Simulation summary

According to r²SCAN, monoclinic lithium scandium tungstate (P2) has a calculated band gap E$_g$ of 3.73 eV. At the r2SCAN+rVV10 level, orthorhombic CuHgSeBr (Pmma) shows a calculated band gap E$_g$ of 0.87 eV.